Calculated properties

BeCaRh (Pnma, orthorhombic)
functional: DFT-PBE
calculated energy band gap: 0.00 eV

Au$_{4}$Cs$_{3}$Tl (Pmmn, orthorhombic)
functional: DFT-r2SCAN
calculated energy band gap: 0.00 eV

spinel nickel germanate
functional: DFT-PBE
calculated energy band gap: 1.09 eV

HfGeTe (P4/nmm)
functional: DFT-HSE06
calculated energy band gap: 0.00 eV

BiIrF6 (R-3m)
functional: DFT-HSE06
calculated energy band gap: 2.97 eV

Y2BiGaO6 (Cmc21)
functional: DFT-HSE06
calculated energy band gap: 4.26 eV

Li8GdAg (C2/m)
functional: DFT-r2SCAN
calculated energy band gap: 0.00 eV

AgAu$_{2}$K$_{3}$Sb$_{2}$ (C2/m, monoclinic)
functional: DFT-HSE06
calculated energy band gap: 1.40 eV